Crystal, System, Method, Remark, Result
unsupported (101) nanosheet comprising 8 cationic layers of orthorhombic Pca21-Hf0.5Zr0.5O2, "polar axis c, Hf and Zr in alternate planes, with 2 H2O taken up on each face per 37 Å² cell", r2SCAN+rVV10, not checked against measurements; it may have no barrier to the lower form; sensitive to the arrangement of H; only metastable, vacuum level of the positively polarized surface relative to the negatively polarized surface -2.00 eV
unsupported (111) nanosheet comprising 5 cationic layers of orthorhombic Pca21-HfO2, "polar axis c, with 1 × (O replaced by N on the positive face and H⁺ added on the negative face) per 45 Å² cell", LDA on r2SCAN+rVV10 geometries, not checked against measurements; sensitive to the arrangement of H, vacuum level of the positively polarized surface relative to the negatively polarized surface 0.47 eV
unsupported (111) nanosheet comprising 5 cationic layers of orthorhombic Pca21-ZrO2, "polar axis c, with 4 × (O added as a peroxide) on each face per 46 Å² cell", r2SCAN+rVV10, not checked against measurements, "vacuum level of the positively polarized surface relative to the negatively polarized surface -1.09 eV; ionization energy shift with respect to the bare film (referenced to the bulk band edge, average of both faces) 0.60 eV"